First-principles data

## MoSeTe (space group P-6m2, hexagonal), -4.5% (0001) biaxial strain, out-of-plane dimension fixed
LDA results
softest optical mode frequency at q = 0 (negative if unstable): 36.05 cm-1

## GaInO$_3$ (space group R32, rhombohedral), under biaxial strain of +1% in the (0001) plane
LDA results
remark: doubtful
harmonic average of the effective mass of holes over crystal directions: 2.251 m₀